[DFT-r2SCAN] amorphous indium zinc oxide with an atomic In:Zn ratio of 5:1, O atom (bonded to 4 In; 3.31 Å from the defect) at an O vacancy holding two H (charge +2; as one H on metal and a hydroxyl; the missing O was bonded to 3 In; nearest metals In at 2.0 Å, In at 2.1 Å, In at 2.3 Å, Zn at 3.4 Å and In at 3.6 Å) (remark: not checked against measurements; a learned potential made the glass; without the cell's charged background, about 0.2 eV higher per unit of positive charge; with the core hole its sign may differ): initial-state O 1s core-level binding energy shift relative to the O average in the defect-free film = 0.33 eV, initial-state contribution to the O 1s binding energy shift, referenced to the same atom with no defect present = 0.07 eV
[B2GP-PLYP-D3(BJ)//ωB97X-D3(BJ)] the gas-phase dissociative ionization e⁻ + NiH(dmamp) → Ni(dmamp) + H⁺ + 2 e⁻, dmamp: 1-dimethylamino-2-methyl-2-propoxo (remark: not checked against measurements; spin-contaminated; an electronic state is unsure): thermodynamic threshold (T = 0 K) = 16.96 eV
[DFT-r2SCAN] amorphous oxide with a metal composition of In:Ga:Zn = 2:3:1, In atom (bonded to 5 O; to 6 O without the defect; 2.42 Å from the defect) at an O vacancy (charge 0; the missing O was bonded to 2 In and 2 Ga; nearest metals In at 1.9 Å, Ga at 1.9 Å, Ga at 2.4 Å, In at 2.4 Å and In at 3.6 Å) (remark: such values missed their lab check, which had only other elements; a learned potential made the glass): nuclear quadrupole interaction constant C_Q(¹¹⁵In) = 154 MHz, asymmetry parameter of the nuclear quadrupole interaction = 0.76
[HSE06 on r2SCAN+rVV10 geometries] wurtzite GaN with Sr on 25% of the cation sites and Si on 25% of the cation sites, stress-free, one quasi-random Ga24Sr12Si12N48 cell, uniform polarization reversal through the layered hexagonal structure: calculated band gap E_g (at the transition state) = 1.6 eV